HSE06 hybrid DFT gives beryllium replacing bismuth in BiSbTe3 (P2/m) (alloy with ordered site occupancies) a r_min(Be–Te), charge state q = -1 of 2.39 Å and an off-center displacement of Be (charge state -1) of 1.09 Å.